Calculated properties

| Compound | Symmetry | Case | Theory | Result |
|---|---|---|---|---|
| TiPN3 | Amm2 | at 600 K | r²SCAN | lattice thermal conductivity along the a axis 14 W/mK; lattice thermal conductivity along [010] 9.6 W/mK; lattice thermal conductivity along the c axis 4.8 W/mK |
| BaZrN2 | P4/nmm, no. 129 | absolute temperature 300 K | r²SCAN | lattice thermal conductivity along the a axis 5.7 W/mK; lattice thermal conductivity along [010] 5.7 W/mK; lattice thermal conductivity along the c axis 3.2 W/mK |
| Cu6WSiS8 | P6_3mc, no. 186 | absolute temperature 300 K | r²SCAN | lattice component of thermal conductivity (κl) 5.5 W/mK; lattice thermal conductivity κl in the absence of isotopic disorder 5.6 W/mK; phonon thermal conductivity κph in grains of size 100 nm 2.2 W/mK; phonon thermal diffusivity Dph 2.8 mm²/s; isochoric heat capacity per unit volume 1.99 MJ/(m³ K); mode-heat-capacity-weighted average anharmonic linewidth as a percentage of frequency 2.2 |
| Ba2YAlS5 | Cmc2_1, no. 36 | absolute temperature 600 K | r2SCAN+rVV10 | lattice component of thermal conductivity (κl) 1.4 W/mK; lattice thermal conductivity κl in the absence of isotopic disorder 1.4 W/mK; phonon thermal conductivity κph in grains of size 100 nm 1.2 W/mK; phonon thermal diffusivity Dph 0.92 mm²/s; isochoric heat capacity per unit volume 1.56 MJ/(m³ K); mode-heat-capacity-weighted average anharmonic linewidth as a percentage of frequency 3.1 |
| MnVO3-I | - | absolute temperature 600 K | r2SCAN+U | lattice component of thermal conductivity (κl) 4.0 W/mK; lattice thermal conductivity κl in the absence of isotopic disorder 4.0 W/mK; phonon thermal conductivity κph in grains of size 100 nm 3.3 W/mK; phonon thermal diffusivity Dph 1.1 mm²/s; isochoric heat capacity per unit volume 3.63 MJ/(m³ K); mode-heat-capacity-weighted average anharmonic linewidth as a percentage of frequency 5.0 |
| MgGe(PO4)2 | C2/m, no. 12 | absolute temperature 300 K | r²SCAN | lattice component of thermal conductivity (κl) 9.9 W/mK; lattice thermal conductivity κl in the absence of isotopic disorder 10 W/mK; phonon thermal conductivity κph in grains of size 100 nm 6.8 W/mK; phonon thermal diffusivity Dph 4.0 mm²/s; isochoric heat capacity per unit volume 2.50 MJ/(m³ K); mode-heat-capacity-weighted average anharmonic linewidth as a percentage of frequency 1.6 |
| MnGaMoO6 | P4_2nm, no. 102 | absolute temperature 300 K | r2SCAN+U | lattice component of thermal conductivity (κl) 17 W/mK; lattice thermal conductivity κl in the absence of isotopic disorder 17 W/mK; phonon thermal conductivity κph in grains of size 100 nm 9.6 W/mK; phonon thermal diffusivity Dph 5.6 mm²/s; isochoric heat capacity per unit volume 2.97 MJ/(m³ K); mode-heat-capacity-weighted average anharmonic linewidth as a percentage of frequency 1.3 |
| SrGe(BO3)2 | R-3, no. 148 | absolute temperature 300 K | r²SCAN | lattice thermal conductivity along the a axis 11 W/mK; lattice thermal conductivity along [010] 11 W/mK; lattice thermal conductivity along the c axis 6.6 W/mK |
| SrAuF6 | P-1, no. 2 | absolute temperature 300 K | r²SCAN | lattice thermal conductivity along the a axis 1.9 W/mK; lattice thermal conductivity along [010] 1.5 W/mK; lattice thermal conductivity along the c axis 1.8 W/mK |
| FeTiF6 | P-1, no. 2 | absolute temperature 300 K | r2SCAN+U | lattice thermal conductivity along the a axis 2.6 W/mK; lattice thermal conductivity along [010] 2.6 W/mK; lattice thermal conductivity along the c axis 3.1 W/mK |
| KPrPdO3 | C2/m, no. 12 | absolute temperature 300 K | r²SCAN | lattice thermal conductivity along the a axis 5.7 W/mK; lattice thermal conductivity along [010] 5.7 W/mK; lattice thermal conductivity along the c axis 1.7 W/mK |
| GaVO4 | Cmcm, no. 63 | absolute temperature 300 K | r²SCAN | lattice component of thermal conductivity (κl) 13 W/mK; lattice thermal conductivity κl in the absence of isotopic disorder 13 W/mK; phonon thermal conductivity κph in grains of size 100 nm 7.6 W/mK; phonon thermal diffusivity Dph 4.9 mm²/s; isochoric heat capacity per unit volume 2.60 MJ/(m³ K); mode-heat-capacity-weighted average anharmonic linewidth as a percentage of frequency 1.6 |